Calculated properties

compound & functional & remark & electron barrier [eV] & hole barrier [eV] \\
\hline
bcc Cr(110) on cubic InAs(110) & r2SCAN+rVV10 with HSE06 band edges & this method failed a lab check: a barrier's change between two metals on one substrate & -0.64 & 0.93 \\
VIr3/AlN(000-1) stack & r2SCAN with HSE06 band edges & this method failed its lab check & 2.07 & 3.53 \\